Relaxed structures from a DFT study of a Si vacancy near the interface of SiO2 on Si(111)

They can include metastable forms and reference structures, such as a clean host or a free molecule. Learned potentials proposed many of the starting structures, and made any amorphous part.

A periodic cell (H12O170Si363, charge -1, net moment 1 μB), relaxed in HSE06:
545
Lattice="11.5491 13.3358 0 -11.5491 13.3358 0 -0.2515 0.7446 30.4363" pbc="T T T"
Si -2.011 3.617 0.564
Si -2.011 16.947 0.564
Si -0.113 0.277 0.706
Si 0.022 6.905 0.744
Si 3.754 6.931 0.748
Si -5.955 10.331 0.696
Si -1.967 10.258 0.684
Si 5.6 10.328 0.71
Si -3.949 13.539 0.658
Si 7.601 13.54 0.664
Si -0.111 13.616 0.715
Si 0.019 20.227 0.746
Si 3.743 20.258 0.749
Si -1.97 23.587 0.692
Si 1.841 23.607 0.742
Si 1.95 3.454 0.756
Si 1.851 10.277 0.758
Si -7.778 13.726 0.799
Si 3.773 13.728 0.808
Si 1.948 16.786 0.764
Si -5.883 16.934 0.836
Si 5.667 16.93 0.844
Si -3.938 6.852 0.859
Si -3.933 20.183 0.867
Si -0.095 2.504 1.449
Si -3.965 9.166 1.355
Si 7.586 9.161 1.374
Si -3.91 15.796 1.4
Si 7.644 15.799 1.412
Si 1.891 5.723 1.492
Si -1.942 5.802 1.49
Si -7.803 9.145 1.529
Si -0.061 9.141 1.513
Si 3.754 9.148 1.549
Si -9.705 12.517 1.452
Si -5.883 12.52 1.512
Si -2.014 12.471 1.48
Si 1.847 12.522 1.468
Si 5.669 12.521 1.52
Si 9.536 12.469 1.483
Si -0.095 15.84 1.462
Si 1.884 19.049 1.513
Si -1.942 19.127 1.499
Si -0.064 22.464 1.508
Si -5.89 19.15 1.599
Si 5.656 19.151 1.593
Si -7.736 15.837 1.767
Si 3.814 15.837 1.778
Si -0.086 2.491 3.826
Si -1.97 5.802 3.847
Si 7.618 9.146 3.775
Si -3.937 9.155 3.755
Si -9.711 12.491 3.823
Si -2.012 12.482 3.835
Si 1.844 12.502 3.841
Si 9.54 12.474 3.839
Si -3.916 15.798 3.784
Si -0.095 15.827 3.841
Si 7.639 15.805 3.8
Si 1.865 5.778 3.856
Si -7.784 9.139 3.874
Si 3.783 9.143 3.895
Si -0.074 9.152 3.864
Si -5.87 12.49 3.864
Si 5.687 12.493 3.874
Si -5.864 19.144 3.93
Si -1.971 19.116 3.857
Si 1.841 19.091 3.883
Si 5.671 19.153 3.923
Si -0.079 22.463 3.857
Si -7.769 15.82 4.054
Si 3.779 15.821 4.065
Si -3.916 4.698 4.606
Si -2.015 8.043 4.601
Si 1.849 8.019 4.628
Si -5.838 8.055 4.635
Si -7.796 11.372 4.637
Si -3.935 11.358 4.601
Si -0.082 11.389 4.633
Si 7.618 11.355 4.615
Si -2.012 14.703 4.619
Si 9.549 14.7 4.619
Si -3.911 18.01 4.618
Si 1.845 21.336 4.627
Si -2.015 21.356 4.614
Si -0.079 24.698 4.615
Si -0.065 4.695 4.652
Si 3.769 4.72 4.732
Si 5.723 8.041 4.662
Si 3.761 11.379 4.654
Si -9.734 14.694 4.666
Si -5.816 14.695 4.675
Si 1.813 14.703 4.686
Si 5.736 14.7 4.685
Si -0.09 18.01 4.718
Si 3.765 18.055 4.743
Si -3.921 4.708 6.966
Si -0.072 4.703 7
Si -2.003 8.047 6.972
Si 1.856 8.038 6.982
Si 5.74 8.02 7.023
Si -5.838 8.05 6.989
Si 7.629 11.348 6.977
Si -7.793 11.364 6.996
Si -3.932 11.356 6.959
Si -0.089 11.409 6.996
Si 3.772 11.374 7.014
Si -9.729 14.689 7.02
Si -5.834 14.689 7.015
Si -2.038 14.741 6.974
Si 1.81 14.71 7.043
Si 5.717 14.695 7.027
Si 9.544 14.699 6.979
Si -3.882 17.974 6.979
Si -1.999 21.341 6.987
Si 1.84 21.336 6.98
Si -0.085 24.693 6.973
Si 3.768 4.71 7.054
Si -0.178 17.966 7.085
Si 3.754 18.046 7.068
Si -0.102 0.235 7.788
Si -2.005 3.593 7.753
Si 1.839 3.585 7.789
Si -3.918 6.932 7.772
Si -0.069 6.936 7.76
Si 3.786 6.941 7.782
Si 5.709 10.249 7.784
Si -5.851 10.268 7.77
Si -2 10.272 7.766
Si 1.825 10.269 7.758
Si -7.781 13.59 7.78
Si -3.917 13.562 7.762
Si -0.14 13.636 7.807
Si 3.764 13.603 7.794
Si 7.635 13.568 7.775
Si -5.838 16.927 7.755
Si 1.81 16.941 7.815
Si 5.71 16.933 7.767
Si -3.892 20.188 7.793
Si -0.074 20.219 7.782
Si 3.787 20.278 7.781
Si -1.997 23.569 7.769
Si 1.829 23.565 7.752
Si -2.09 16.846 8.021
Si -2.003 3.605 10.101
Si 1.858 3.591 10.131
Si 3.817 6.946 10.123
Si -3.891 6.953 10.136
Si -0.033 6.952 10.117
Si 5.755 10.196 10.137
Si -5.835 10.288 10.125
Si -1.979 10.318 10.129
Si 1.803 10.337 10.107
Si -7.789 13.593 10.145
Si -3.951 13.621 10.107
Si 7.62 13.57 10.124
Si 11.438 13.569 10.144
Si -5.772 16.892 10.091
Si 5.708 16.943 10.108
Si -0.021 20.226 10.143
Si 3.837 20.297 10.125
Si -1.989 23.565 10.134
Si 1.828 23.561 10.105
Si 3.763 13.603 10.157
Si -0.237 13.878 10.156
Si 1.787 16.981 10.16
Si -3.742 20.014 10.154
Si -3.713 15.88 10.682
Si -0.091 2.478 10.878
Si -1.957 5.838 10.88
Si 1.894 5.82 10.903
Si -7.763 9.176 10.878
Si -3.896 9.194 10.909
Si -0.081 9.17 10.934
Si 3.753 9.191 10.864
Si -9.722 12.447 10.877
Si 5.709 12.444 10.924
Si -5.848 12.5 10.919
Si -2.04 12.551 10.94
Si 1.735 12.609 10.86
Si -7.73 15.843 10.87
Si 7.631 15.801 10.88
Si 3.761 15.862 10.889
Si -0.393 16.306 10.878
Si -1.698 18.759 10.908
Si -5.806 19.105 10.889
Si 1.941 19.191 10.918
Si 5.733 19.157 10.91
Si -3.844 22.341 10.9
Si -0.083 22.447 10.949
Si 9.516 12.454 10.955
Si -3.849 15.822 13.075
Si -0.077 2.489 13.218
Si -1.951 5.843 13.226
Si -7.774 9.172 13.217
Si 3.766 9.166 13.2
Si -9.717 12.447 13.221
Si 1.812 12.485 13.2
Si 7.663 15.804 13.225
Si -7.718 15.88 13.213
Si -0.113 15.908 13.192
Si 3.817 15.892 13.229
Si -5.832 19.123 13.248
Si -1.907 19.143 13.225
Si 1.893 5.822 13.262
Si -3.898 9.189 13.269
Si -0.093 9.154 13.31
Si -5.84 12.508 13.281
Si -2.046 12.528 13.313
Si 5.707 12.486 13.285
Si 9.504 12.483 13.325
Si 5.707 19.145 13.267
Si 1.9 19.168 13.281
Si -3.891 22.477 13.256
Si -0.088 22.468 13.321
Si -9.652 14.713 13.82
Si 1.856 14.753 13.787
Si -3.869 4.704 13.924
Si 5.701 8.04 13.919
Si -5.838 8.061 13.938
Si -3.848 18.019 13.895
Si -0.038 4.708 14.011
Si 1.872 8.046 14.033
Si -7.771 11.377 14.019
Si -0.126 11.399 14.045
Si 3.753 11.377 13.992
Si 5.719 14.742 14.007
Si -5.783 14.772 13.959
Si -2.026 8.028 14.12
Si 9.576 14.724 14.101
Si -1.983 14.771 14.082
Si -0.016 18.065 14.094
Si -2.017 21.335 14.113
Si 1.885 21.385 14.054
Si -0.114 24.709 14.06
Si 7.592 11.341 14.156
Si -3.951 11.381 14.165
Si -7.758 18.067 14.162
Si 3.791 18.078 14.18
Si -9.616 14.69 16.102
Si 1.904 14.719 16.076
Si 5.693 8.048 16.235
Si -3.846 17.998 16.213
Si 7.702 18.005 16.237
Si -5.849 8.056 16.253
Si 3.727 11.362 16.34
Si -5.809 14.77 16.311
Si -0.01 4.718 16.358
Si 1.883 8.049 16.386
Si -7.807 11.363 16.366
Si -0.178 11.383 16.403
Si 5.715 14.757 16.351
Si 0.005 18.073 16.422
Si 1.889 21.39 16.406
Si -0.176 24.703 16.417
Si -2.068 7.962 16.517
Si 9.606 14.75 16.492
Si -1.946 14.77 16.478
Si -2.068 21.284 16.511
Si 7.543 11.332 16.575
Si -4.001 11.351 16.584
Si -7.766 18.077 16.608
Si 3.787 18.082 16.622
Si -11.474 13.63 17.044
Si -7.727 13.613 16.992
Si 0.066 13.645 17.035
Si 3.777 13.61 16.98
Si 1.828 3.457 17.137
Si -4.092 6.801 17.144
Si 1.761 10.289 17.071
Si 7.611 13.643 17.149
Si -3.93 13.661 17.148
Si -5.734 16.99 17.134
Si 5.812 16.989 17.146
Si -4.097 20.129 17.126
Si 1.771 23.628 17.093
Si -1.924 3.687 17.222
Si -0.033 6.937 17.152
Si 5.551 10.165 17.241
Si 1.836 16.799 17.161
Si -1.927 17.033 17.231
Si -0.03 20.293 17.185
Si 3.858 7.062 17.284
Si -5.985 10.171 17.261
Si -2.06 10.185 17.292
Si 3.864 20.402 17.298
Si -2.066 23.505 17.289
H -7.763 13.675 18.472
H 3.697 13.657 18.458
O -10.997 13.8 18.624
O 0.553 13.806 18.614
O 1.539 2.996 18.715
O -4.63 6.476 18.695
O 1.646 10.318 18.704
O 1.581 16.319 18.737
O -5.401 17.221 18.746
O -4.638 19.806 18.678
O 1.644 23.657 18.725
O 7.431 13.846 18.777
O -4.113 13.868 18.776
O 6.153 17.222 18.755
O -1.811 3.92 18.862
O 4.143 7.458 18.888
O -6.291 9.864 18.876
O 5.246 9.862 18.857
O -2.01 9.982 18.942
O -1.826 17.26 18.873
O 4.15 20.795 18.901
O -2.025 23.299 18.939
Si 0.181 6.833 19.481
Si -10.342 14.971 19.53
Si 1.215 14.959 19.536
Si 0.177 20.185 19.509
Si -4.983 18.52 19.629
Si 6.572 18.52 19.638
Si -6.996 8.743 19.841
Si 4.546 8.743 19.828
H 1.225 5.855 19.86
H 1.221 19.203 19.88
O -1.276 6.28 20.028
O -1.28 19.621 20.047
O 0.616 8.294 20.093
Si 1.622 9.575 20.126
O -3.576 11.691 20.106
O 7.981 11.684 20.118
Si -3.519 13.298 20.146
O 0.615 21.642 20.131
Si 1.628 22.917 20.149
Si -2.015 4.834 20.194
Si 8.031 13.291 20.151
Si -2.025 18.176 20.203
O -2.005 13.799 20.339
O 9.542 13.804 20.334
O -9.003 14.43 20.255
O 2.537 14.396 20.275
O -3.606 4.926 20.45
Si -2.645 10.399 20.366
Si -2.644 23.723 20.368
O 3.151 9.21 20.497
O -3.617 18.273 20.451
O 3.158 22.548 20.509
O 0.139 1.904 20.706
O 0.138 15.241 20.702
O -6.229 18.716 20.662
O 5.326 18.716 20.668
O -3.553 9.253 21.045
O -6.005 8.502 21.123
O 5.539 8.509 21.112
O -3.554 22.585 21.055
O 1.122 10.658 21.204
O 1.14 24.005 21.229
O -1.489 10.729 21.422
O -4.351 13.838 21.385
O 7.201 13.835 21.388
Si -0.901 14.235 21.423
Si 10.644 14.236 21.422
O -1.473 24.046 21.41
O -1.405 4.168 21.514
O -6.788 14.727 21.549
O -1.422 17.502 21.522
O 4.761 14.718 21.552
Si -8.385 14.797 21.691
Si 3.165 14.782 21.702
O -0.148 12.906 21.934
O -0.161 26.239 21.939
Si -4.825 9.159 22.041
Si 6.716 9.159 22.041
Si -0.109 11.295 22.008
Si -0.109 24.629 22.014
O -8.84 16.291 22.128
O 2.709 16.278 22.131
Si -6.356 18.841 22.27
Si 5.195 18.845 22.276
Si -5.517 14.219 22.388
Si 6.034 14.217 22.392
O 1.396 6.821 22.591
O -5.232 10.617 22.612
O 6.31 10.615 22.619
O -1.52 15.12 22.637
O 10.023 15.124 22.633
O 1.394 20.154 22.594
O -4.909 6.086 22.683
O -4.913 19.418 22.681
O 3.945 6.436 22.758
O -8.908 13.773 22.839
O 3.946 19.774 22.761
Si -1.117 3.351 22.86
O 2.651 13.763 22.859
Si -1.119 16.686 22.863
H 0.616 7.231 22.963
H 0.618 20.571 22.966
O -6.43 17.434 23.062
O 5.119 17.438 23.067
O 0.42 3.44 23.248
O 0.421 16.782 23.241
O -5.953 12.972 23.284
O 5.603 12.973 23.293
O -4.427 8.395 23.433
O -4.956 15.339 23.388
O 6.594 15.342 23.388
O -4.44 21.727 23.434
Si 1.985 3.386 23.516
O 0.027 10.834 23.536
Si 1.984 16.72 23.516
O 0.01 24.17 23.545
Si 2.558 6.338 23.61
Si 2.557 19.672 23.612
Si -5.503 11.563 23.885
Si 6.047 11.562 23.894
Si -4.518 6.889 24.01
Si -4.522 20.221 24.009
O -1.868 4.011 24.112
O 2.451 4.803 24.065
Si -5.564 16.611 24.145
Si 5.985 16.613 24.147
O -1.866 17.34 24.121
O 2.456 18.136 24.062
Si -9.282 14.037 24.4
Si 2.268 14.038 24.415
O -3.124 6.321 24.635
O -9.208 15.626 24.648
O -3.126 19.655 24.632
O -10.797 13.592 24.675
O 0.752 13.592 24.685
O 2.335 15.628 24.654
O -6.731 11.053 24.794
O 4.819 11.059 24.807
O -4.334 17.396 24.803
O 7.216 17.396 24.806
O -4.219 11.745 24.867
O 7.334 11.742 24.874
H -1.692 13.108 24.897
H 9.859 13.097 24.892
O 2.298 24.21 24.948
O 2.372 7.138 25.016
Si 0.722 10.577 24.957
O 2.3 10.882 24.962
O 2.367 20.471 25.018
Si 0.719 23.911 24.96
Si -2.908 4.755 25.064
Si -2.91 18.089 25.065
O -5.744 19.966 25.063
O 5.807 19.971 25.061
O 0.59 9.015 25.291
O -8.243 13.243 25.345
O 0.585 22.35 25.296
O 3.306 13.25 25.366
O -6.535 16.196 25.365
O 5.014 16.198 25.367
Si -8.004 11.66 25.579
Si 3.547 11.666 25.594
Si -0.437 13.057 25.644
Si -0.435 26.393 25.638
O -0.002 11.535 26.035
O 0.008 24.876 26.041
Si 1.471 7.93 26.097
Si 1.466 21.263 26.099
Si -4.02 11.97 26.461
Si 7.536 11.973 26.467
O -2.455 4.637 26.611
O -2.459 17.972 26.613
Si -5.817 19.607 26.645
Si 5.734 19.61 26.644
O -4.047 13.534 26.849
O -2.619 11.297 26.915
O 8.937 11.297 26.92
O 7.514 13.538 26.853
Si -6.467 16.59 26.93
Si 5.084 16.593 26.933
O 0.342 7.133 26.967
O -0.57 13.947 26.971
O 10.974 13.958 26.958
O -5.761 18.045 27.032
O 5.79 18.048 27.032
O 0.337 20.465 26.967
O -4.508 7.023 27.176
O 2.469 8.581 27.193
O -7.79 11.445 27.17
O 3.764 11.45 27.185
O -4.51 20.354 27.181
O 2.464 21.913 27.197
O 4.364 6.802 27.281
O -5.195 11.243 27.265
O 6.361 11.256 27.278
O 4.365 20.14 27.278
O -7.918 16.653 27.607
O 3.636 16.655 27.616
O -5.636 15.465 27.718
O 5.917 15.466 27.718
O -0.618 3.142 27.805
O -0.924 9.37 27.791
O -3.07 15.739 27.807
O 8.482 15.744 27.811
O -0.62 16.472 27.799
O -0.921 22.703 27.806
Si -2.129 3.702 27.896
O -9.981 15.112 27.938
O 1.572 15.115 27.94
Si -2.13 17.033 27.895
Si 3.759 8.082 28.033
O -6.677 9.228 28.043
O 4.885 9.229 28.026
Si -6.543 10.832 28.009
Si 5.014 10.833 28.016
Si -4.255 14.683 27.965
Si 7.298 14.686 27.968
Si 3.751 21.412 28.038
Si -0.028 1.654 28.055
O -2.077 7.048 28.098
Si -0.642 7.788 28.082
Si -2.241 10.268 28.1
Si -0.024 14.989 28.06
O -2.08 20.382 28.101
Si -0.643 21.118 28.088
Si -2.241 23.601 28.105
Si -3.574 7.622 28.309
O -3.478 9.231 28.26
Si -3.575 20.957 28.311
O -3.48 22.566 28.255
Si -8.861 15.973 28.715
Si 2.692 15.973 28.722
O -2.326 4.421 29.338
O -2.322 17.75 29.337
O -0.458 1.077 29.498
O 0.002 7.627 29.546
O 3.385 7.694 29.541
O -2.071 11.087 29.474
O 5.067 11.336 29.537
O -6.488 11.351 29.525
O -4.247 14.072 29.454
O 7.304 14.081 29.46
O -0.449 14.42 29.507
O 0.005 20.944 29.548
O 3.372 21.008 29.541
O -2.082 24.42 29.482
O 1.987 3.815 29.597
O -8.042 14.913 29.636
O 3.509 14.913 29.644
O 1.989 17.15 29.606
O -4.261 7.218 29.693
H 1.623 10.982 29.703
O -4.259 20.559 29.699
H 1.602 24.31 29.687
H -6.304 17.702 29.793
H 5.255 17.687 29.801
